{"formula": "Ti₅As₃N", "sg": "P6₃/mcm", "xc": "r2SCAN meta-GGA", "CIELAB lightness L*": 75, "a* value": 2, "CIELAB b*": 0.00, "metric chroma C*ab": 2}
{"formula": "NaSr₂MnH₆", "sg": "Fm3̄m", "xc": "r2SCAN meta-GGA", "V/N [Å^3/atom]": 11.3}
{"formula": "TiAl28", "sg": "I-43m", "xc": "r2SCAN meta-GGA", "interband contribution to ε2 at 0.5 eV": 360, "interband contribution to ε2 at 0.75 eV": 213, "interband contribution to ε2 at 1 eV": 131, "interband contribution to ε2 at 1.25 eV": 88, "interband contribution to ε2 at 1.5 eV": 60, "interband contribution to ε2 at 2 eV": 30}
{"formula": "CsRb₂CuCl₅", "sg": "Ibam", "xc": "r2SCAN+rVV10", "electron band mass [m_0]": 48.00}
{"formula": "Cu₄Zn", "sg": "I4/m", "xc": "r2SCAN meta-GGA", "Cu–Cu nearest-neighbor distance [angstrom]": 2.53, "minimum Cu–Zn interatomic distance [angstrom]": 2.55}
{"formula": "CaLa3Se4", "sg": "Cmmm", "xc": "r2SCAN+rVV10", "elastic stiffness C11 [GPa]": 118, "elastic stiffness C12 [GPa]": 18.8, "elastic stiffness C13 [GPa]": 73.3, "elastic stiffness C22 [GPa]": 173, "elastic stiffness C23 [GPa]": 17.9, "elastic stiffness C33 [GPa]": 117}
{"formula": "Y4SiTe3", "sg": "Cmmm", "xc": "r2SCAN+rVV10", "number of electrons in occupied 5p states per Te atom": 4.6, "occupied Te 5p band center relative to the Fermi level [eV]": -4.22}
{"formula": "La₂ZnPdO₆", "sg": "P2₁/c", "xc": "r2SCAN shifted to the HSE06 gap", "direct absorption onset at α = 1 μm⁻¹ [eV]": 3.27, "computed offset of the absorption onset above the band gap [eV]": 0.33, "direct absorption onset at α = 10 μm⁻¹ [eV]": 3.54, "589 nm absorption coefficient due to k-conserving transitions [per μm]": 0.00, "ideal solar cell efficiency η (thickness L = 0.5 μm, direct absorption) [%]": 2.7}